Computed values

compound	system	method	remark	result
OH-terminated amorphous Al2O3 (7.2 OH nm⁻²)	surface O atom (bonded to 3 Al, and to Hf of the adsorbate; 1.7 Å below the adsorbate-free surface's top heavy atom) beside intact adsorbed HfI4, surface coverage 0.90 nm⁻²	r2SCAN on r2SCAN+rVV10 geometries	one small patch, and a learned potential made the glass; the surface is metastable, as it has a lower form; a bond of the surface opens	Bader charge of O (ground state) -1.60 e; Bader charge of O (with the core hole, counting its charge) -0.94 e
reaction CH2OH(a) → CHOH(a) + H(a) on δ-Ni2Si(100), Ni termination, b < a < c axis convention	-	optB88-vdW//rev-vdW-DF2	not checked against measurements	reaction energy (each species adsorbed separately) 0.31 eV
Mo(110) surface with a 1/2 ML (2×1) oxygen overlayer in threefold sites	surface Mo atom (bonded to O and 10 Mo, and to F and N of the adsorbate; 1.1 Å below the adsorbate-free surface's top heavy atom) beside reacted NF3 (split into N (on Mo) and 3 × F (on Mo)), surface coverage 0.89 nm⁻²	r2SCAN ΔSCF on r2SCAN+rVV10 geometries	its lab check passed, but had no case like this; other products may be lower	core-level Mo 3d5/2 binding energy (from the Fermi level, calibrated to one measured line) 228.30 eV; core-level Mo 3d5/2 binding-energy shift (relative to the substrate's own line) 0.41 eV; initial-state part of the Mo 3d5/2 shift (relative to the substrate's own line) 0.60 eV; final-state (screening) part of the Mo 3d5/2 shift (relative to the substrate's own line) -0.19 eV
Si on Ga's site with added H near the interface of amorphous SiO2 on amorphous InGaZnO4 (model 2)	4.2 Å into the amorphous InGaZnO4 from interface 1	HSE06	one site in one model	net spin moment (charge state +2) 0.00 μB
the reaction cyclo[CH2CH2CH2CH2CH2CH]* → cyclo[CH2CH2CH2CH2CHCH]* + H* on Ru(10-15)	-	harmonic transition-state theory on rev-vdW-DF2	this method missed its lab check on barriers	log10 of the forward rate constant in s⁻¹ (200 °C) 12.9; log10 of the forward rate constant in s⁻¹ (300 °C) 13.0; log10 of the forward rate constant in s⁻¹ (400 °C) 13.0; log10 of the backward rate constant in s⁻¹ (300 °C, per site at unit coverages) 6.6
m-HfO2	N_i defect, C1-symmetric defect at the 3-fold O site, q = -1	r²SCAN	the structure may be metastable in r2SCAN	bond length N-O (at the defect) 1.505 Å; net spin moment 0 μB
amorphous form of InGaZnO4	Zn atom (bonded to 4 O; 3.07 Å from the defect) at an O vacancy holding two H (charge +2; as one H on metal and a hydroxyl; the missing O was bonded to 1 In and 2 Ga; nearest metals Ga at 1.9 Å, Ga at 2.1 Å, In at 2.3 Å, Zn at 2.9 Å and Zn at 3.1 Å)	LAK on r2SCAN geometries	such values missed their lab check; a learned potential made the glass; includes a lasting rearrangement of the glass	quadrupole coupling C_Q of ⁶⁷Zn -24.9 MHz
atomic fluorine adsorbed on the clean (110) facet of Nb	coverage of 0.81 nm⁻²	RPBE	-	shortest bond from adsorbate F to surface Nb 2.27 Å